First-principles data

* AgCaBa4 [P4/mmm]: PET-OMAD-S (machine-learned potential) formation energy per atom -0.04 eV atom⁻¹
* CuScSrSeTe2 [Cmcm]: PET-OMat-S (machine-learned potential) formation energy per atom -1.22 eV atom⁻¹
* Cd8S3O2SeTe2 [Pmm2]: SevenNet-0 (machine-learned potential) formation energy per atom -0.62 eV atom⁻¹
* Mg5Au3 [I4/mcm]: DFT (LDA) (remark: doubtful: it includes the strain energy of another functional's geometry) formation energy per atom -0.55 eV atom⁻¹